Calculations on orthorhombic CaPd<sub>5</sub>AlGa in Cmcm, No. 63 with DFT (r2SCAN) yield a mass density of 8.770 g cm⁻³, an average nearest-neighbour interatomic distance of 2.649 angstrom, a lattice parameter a of 5.847 angstrom, a lattice parameter b of 14.79 angstrom and a cell parameter along the c axis of 5.858 angstrom.
Calculations on triclinic IBr<sub>3</sub> in P-1, No. 2 with HSE06+D3 yield a mass density of 3.911 g cm⁻³, an average nearest-neighbour interatomic distance of 2.609 angstrom, a lattice parameter a of 5.817 angstrom, a lattice parameter b of 6.443 angstrom, a cell parameter along the c axis of 8.923 angstrom and a mean first-shell distance ⟨R⟩ for the Br site of 2.698 angstrom.
Calculations on Cs2FeSe2 in Ibam with DFT (r2SCAN) yield a mass density of 4.470 g cm⁻³, an average nearest-neighbour interatomic distance of 2.914 angstrom, a lattice parameter a of 7.613 angstrom, a lattice parameter b of 14.45 angstrom, a cell parameter along the c axis of 6.476 angstrom and an avg. NN distance at the Cs site (10 neighbors) of 3.792 angstrom.
Calculations on monoclinic Fe<sub>3</sub>Te<sub>4</sub> in C2/m, No. 12 with DFT (PBEsol) (remark: not the ground state) yield a mass density of 8.336 g cm⁻³, an average nearest-neighbour interatomic distance of 2.536 angstrom, a lattice parameter a of 12.24 angstrom, a lattice parameter b of 3.936 angstrom, a cell parameter along the c axis of 6.670 angstrom and a β (conventional cell) of 122.8 degrees.
Calculations on tetragonal Al<sub>2</sub>Te<sub>3</sub> in I4<sub>1</sub>md, No. 109 with hybrid DFT (HSE06) yield a mass density of 4.045 g cm⁻³, an average nearest-neighbour interatomic distance of 2.601 angstrom, a lattice parameter a of 7.737 angstrom, a cell parameter along the c axis of 11.98 angstrom and a mean first-shell distance ⟨R⟩ for the Te site of 2.640 angstrom. Experimentally, Al2Te3 (phase not stated) has a density of 4.5 g/cm³ (300 K).
With DFT (r2SCAN), we obtain for orthorhombic AgGaSe<sub>2</sub> in Pmn2<sub>1</sub>, No. 31 a mass density of 5.522 g cm⁻³ and an average nearest-neighbour interatomic distance of 2.422 angstrom. Experiment gives AgGaSe2 (chalcopyrite, I-42d) a density of 5.7 g/cm³ (298 K).
With DFT (r2SCAN), we obtain for orthorhombic SrNiIn in Pnma, No. 62 a mass density of 6.231 g cm⁻³, an average nearest-neighbour interatomic distance of 2.840 angstrom, a lattice parameter a of 7.489 angstrom, a lattice parameter b of 4.477 angstrom, a cell parameter along the c axis of 8.303 angstrom and an avg. NN distance at the Ni site (9 neighbors) of 3.003 angstrom.
With r²SCAN+rVV10, we obtain for Mo2Se8TiW in Imm2, no. 44 a mass density of 6.946 g cm⁻³, an average nearest-neighbour interatomic distance of 2.533 angstrom, a lattice parameter a of 3.337 angstrom, a lattice parameter b of 25.96 angstrom, a cell parameter along the c axis of 5.827 angstrom and an avg. NN distance at the Se site (3 neighbors) of 2.541 angstrom.